Simulation summary

Mo(CO)6 adsorbed on a full inhibitor layer of 2,2,6,6-tetramethyl-3,5-heptanedione (enol) (bound by Hthd + OH* → C11H19O2* + H2O; 1.4 per nm²) on OH-terminated amorphous SiO2 (4.1 OH nm⁻²) (supercell area of 1.45 nm²) was studied in HSE06-D3(BJ)//r²SCAN+rVV10 (remark: not checked against measurements; one patch of a glass that a learned potential made; the reference layer relaxed to a lower form; the slab has a lower form), where its molecular adsorption energy (negative if bound) equals -0.59 eV.